| Compound | Symmetry | Theory | Remark | Polycrystalline transverse sound velocity [km/s] | Elastic-constant Debye temperature TD [K] |
|---|---|---|---|---|---|
| Ca4Au4As3P | Cm, #8 | DFT (r2SCAN) | doubtful | 2.147 | 254.4 |
| Cd2Hg2Se3S | C2 | DFT (PBEsol) | - | 1.499 | 166.6 |
| Ti3NbN2 | Imm2, #44 | DFT (PBEsol) | - | 3.967 | 567.2 |
| SrSn3Se4 | Pm-3m, #221 | PET-OMAD-S (machine-learned potential) | - | 1.989 | 219.3 |
| I4BrF3 | Imm2, #44 | PET-MAD-S 1.6+D3(BJ) (machine-learned potential) | - | 1.056 | 111.9 |
| Be3Mg2CdSe6 | C2, #5 | PET-MAD-S 1.6 (machine-learned potential) | - | 2.606 | 310.0 |
| ScCoNi2B2 | Cccm, #66 | DFT (PBEsol) | - | 4.572 | 699.4 |
| Li2MgBr3Cl | Amm2, #38 | PET-OMat-S (machine-learned potential) | - | 2.050 | 236.8 |
| CuAgGeSeTe2 | P21, #4 | DFT (PBEsol) | - | 1.720 | 193.6 |
| Mg2Zn2S3Te | Amm2 | hybrid DFT (HSE06) | - | 2.572 | 299.0 |
| LiCuGa2SeS3 | Cm, #8 | DFT (PBEsol) | - | 2.633 | 325.6 |
| Pd2Ni4AgAuSn4 | Immm | MACE-MPA-0 (machine-learned potential) | - | 2.028 | 256.4 |
| Mn3Pb | P63/mmc, #194 | DFT (PBEsol) | - | 2.316 | 319.6 |
| Ta2NbC2N | Cm, #8 | SevenNet-l3i5 (machine-learned potential) | - | 3.549 | 521.3 |
| InAl3P3Sb | Pmm2, #25 | DFT (PBEsol) | - | 3.188 | 368.8 |
| YAgS2 | C2, #5 | DFT (PBEsol) | - | 2.317 | 279.6 |